First-principles data

Calculations on ordered AgInSe1.5S0.5 [C2, No. 5] with r2SCAN+rVV10 yield a frequency of the highest phonon mode of 330 cm^-1, a maximum longitudinal phonon frequency at the Gamma point of 330 cm^-1, a phonon band center of 135 cm^-1, a Debye temp. (from avg. phonon frequency) of 259 K, a maximum phonon gap width Δω_max of 61 cm^-1 and a ZPVE of 25.1 meV per atom.

Calculations on beta-tin tetraborate with DFT (r2SCAN) yield a frequency of the highest phonon mode of 1335 cm^-1, a phonon band center of 633 cm^-1, a Debye temp. (from avg. phonon frequency) of 1214 K, a maximum phonon gap width Δω_max of 0 cm^-1, a ZPVE of 117.6 meV per atom and a gravimetric heat capacity at constant volume (298 K) of 0.566 J/g·K.

With r2SCAN+rVV10, we obtain for Cs4U(SCN)8 [P4/n] a frequency of the highest phonon mode of 2143 cm^-1, a maximum longitudinal phonon frequency at the Gamma point of 2143 cm^-1, a phonon band center of 430 cm^-1, a Debye temp. (from avg. phonon frequency) of 825 K, a maximum phonon gap width Δω_max of 1196 cm^-1 and a ZPVE of 80.0 meV per atom.

With r2SCAN+U, we obtain for Bi2AlCrO6 (bismuth aluminum chromium oxide) [R3, No. 146] a frequency of the highest phonon mode of 721 cm^-1, a phonon band center of 341 cm^-1, a Debye temp. (from avg. phonon frequency) of 654 K, a maximum phonon gap width Δω_max of 46 cm^-1, a ZPVE of 63.4 meV per atom and a gravimetric heat capacity at constant volume (298 K) of 0.328 J/g·K.

With DFT (r2SCAN), we obtain for ordered Rb0.5K0.5NO3 [C2/c, No. 15] a frequency of the highest phonon mode of 1460 cm^-1, a maximum longitudinal phonon frequency at the Gamma point of 1460 cm^-1, a phonon band center of 474 cm^-1, a Debye temp. (from avg. phonon frequency) of 910 K, a maximum phonon gap width Δω_max of 526 cm^-1 and a ZPVE of 88.2 meV per atom.

With r2SCAN+rVV10, we obtain for Sr2TeI2 [P-3m1, No. 164] a frequency of the highest phonon mode of 162 cm^-1, a maximum longitudinal phonon frequency at the Gamma point of 162 cm^-1, a phonon band center of 88 cm^-1, a Debye temp. (from avg. phonon frequency) of 168 K, a maximum phonon gap width Δω_max of 11 cm^-1 and a ZPVE of 16.3 meV per atom.

Calculations on ZnCaAsF [P4/nmm, No. 129] with DFT (r2SCAN) yield a frequency of the highest phonon mode of 415 cm^-1, a maximum longitudinal phonon frequency at the Gamma point of 415 cm^-1, a phonon band center of 182 cm^-1, a Debye temp. (from avg. phonon frequency) of 348 K, a maximum phonon gap width Δω_max of 0 cm^-1 and a ZPVE of 33.8 meV per atom.

With DFT (r2SCAN), we obtain for Sr2SmNbO6 (strontium samarium niobium oxide) [P21/c, No. 14] a frequency of the highest phonon mode of 769 cm^-1, a phonon band center of 290 cm^-1, a Debye temp. (from avg. phonon frequency) of 557 K, a maximum phonon gap width Δω_max of 131 cm^-1, a ZPVE of 54.0 meV per atom and a gravimetric heat capacity at constant volume (298 K) of 0.401 J/g·K.